{"compound": "amorphous-phase InGaZnO₄", "system": "In atom (with a share of the trapped electrons; neighbours O at 2.09, 2.19, 2.24, 2.42 and 2.45 Å; nearest metal Zn at 2.76 Å; 4.7 Å from the defect) at interstitial H (charge -1; as a hydroxyl; nearest metals Zn at 2.4 Å, Ga at 2.5 Å, Ga at 2.7 Å, Zn at 2.9 Å and Zn at 2.9 Å)", "method": "LAK ΔSCF on r2SCAN geometries", "remark": "not checked against measurements; a learned potential made the glass; it may ionize in a larger cell; metals trap two of the electrons, and in HSE06 such forms are almost never as stable as charge +1; without the cell's charged background, about 0.2 eV higher per unit of positive charge", "core-level In 3d binding-energy shift (relative to its element's mean in the defect-free film) [eV]": -0.79}